Simulation summary

infinite-layer SrFeO2 [P4/mmm] / DFT-r2SCAN / density: 5.31 g/cm³ / energy above competing phases: 71 meV/atom / cohesive energy: 5.28 eV/atom
MoTl2F5 [C2/c, monoclinic] / r²SCAN+U / volume: 18.1 Å³ per atom
α-Mn3O4, temperature: 300 / DFT-HSE06 / share of the heat-carrying phonons' scattering that is by four-phonon collisions at 300 K by the Boltzmann equation in HSE06: 6.6 % / free path beyond which half of the heat is carried at 300 K by the Boltzmann equation in HSE06: 60.1 nm
AuLa2 [Pnma, orthorhombic] / DFT-r2SCAN / volume: 30.6 Å³ per atom
CuSr2GeSi2 [Fmmm, orthorhombic] / DFT-r2SCAN / shear modulus: 51 GPa / Young's modulus: 122 GPa
InTeS2 [R-3m] / DFT-r2SCAN / shear modulus: 11 GPa / Young's modulus: 32 GPa
Mo5V6Ti [Cmmm, orthorhombic] / r²SCAN+rVV10 / width of the hyperbolic range of photon energy: 0.00 eV / chroma C*: 4 / lightness L*: 82 / redness a*: -2 / yellowness b*: 3 / least plasma energy over polarisations: 4.92 eV
GaCoZr (30-32) surface [P-62m, hexagonal] / DFT-r2SCAN / work function: 4.05 eV
HgCuAgGeS4 [I-4, tetragonal] / r²SCAN+rVV10 / energy of formation: -0.33 eV per atom
Ni3Zr3Sb4 [I-43d, cubic] / DFT-r2SCAN / shear modulus: 69 GPa / Young's modulus: 176 GPa
TiMg4N4 [P-1, triclinic] / r²SCANh / electronic permittivity: 5.12 / lowest optical vibration at Γ: 169 cm⁻¹ / highest vibration at Γ, with the longitudinal shift: 840 cm⁻¹
W4Sr7O19 [C2/m, monoclinic] / r²SCAN+rVV10 / bulk modulus: 120 GPa
Th3P4-type La3S4 / DFT-r2SCAN / resistivity at 300 K of a square wire 8 nm wide in r2SCAN, with any correction for spin-orbit coupling: 381.2 μΩ cm / Drude lifetime of the electrons at 300 K in r2SCAN, with any correction for spin-orbit coupling: 3.1 fs / phonon-limited resistivity at 77 K by Ziman's formula in r2SCAN, with any correction for spin-orbit coupling: 67.15 μΩ cm / plasma energy in r2SCAN, with any correction for spin-orbit coupling: 2.11 eV / rise of the phonon-limited resistivity with temperature at 300 K in r2SCAN, with any correction for spin-orbit coupling: 0.352 % per K / ratio of the highest to the lowest resistivity by direction in r2SCAN, with any correction for spin-orbit coupling: 1.00
alpha-Sr2CrO4 [I4/mmm], (001) surface / DFT-r2SCAN / work function: 3.04 eV
CaSiO3 [C2/c] / DFT-HSE06 / calculated band gap: 6.59 eV
Sn3Hf5 (11-20) surface [P6_3/mcm, hexagonal] / r²SCAN+rVV10 / surface energy: 1.89 J/m²
Ba2ZnAs2 [Ibam] / DFT-r2SCAN / density: 5.29 g/cm³ / energy above competing phases: -64 meV/atom / cohesive energy: 3.42 eV/atom
RhNi2Sc8 [C2/m, monoclinic] / r²SCAN with the coupling to phonons / Sommerfeld coefficient γ in r2SCAN: 28.80 mJ/(mol K²)
NbThSi3 [P6_3/mmc, hexagonal] / DFT-r2SCAN / plasma energy in r2SCAN: 3.21 eV / resistivity at 300 K of a square wire 8 nm wide in r2SCAN: 29.4 μΩ cm / phonon-limited resistivity at 77 K by Ziman's formula in r2SCAN: 3.28 μΩ cm / Drude lifetime of the electrons at 300 K in r2SCAN: 17.1 fs / rise of the phonon-limited resistivity with temperature at 300 K in r2SCAN: 0.397 % per K / ratio of the highest to the lowest resistivity by direction in r2SCAN: 2.05
SnSr2 [Pnma, orthorhombic] / G0W0 from r²SCAN, with spin-orbit coupling where it matters, at 300 K / density-of-states mass of the holes by G0W0: 0.73 mₑ
Ga2SrAs2O7 [R32, rhombohedral] / DFT-HSE06 / net moment: 0.00 μB per atom
Al2Mg2S5 [P-3m1, trigonal] / DFT-r2SCAN / shear modulus: 21 GPa / Young's modulus: 52 GPa
Ca3MgTe4 [R-3m] / DFT-r2SCAN / net moment: 0.00 μB per atom
TaCuO3 [C2/m, monoclinic] / derived from AMSET without the carriers' screening of phonons (r²SCAN's bands fitted to HSE06's, with spin-orbit coupling), and from the phonons' Boltzmann equation (r²SCAN+U) / peak figure of merit with holes at 300 K for the calculated lattice: 0.0127